DFT results

We ran DFT-HSE06 on the N_S-Cl_S complex in tungstenite (tungsten(IV) sulfide) (P6₃/mmc) (2H structure, cell fixed at measured values, net charge 0, local symmetry C_3v) and found that its mean distance from N to 3 W neighbours (for the defect's N) is 1.991 Å.